Simulation summary

According to PET-OMAD-S (machine-learned potential), spinel N4Si3 has a total energy with respect to the P31c structure of 76.46 meV per atom.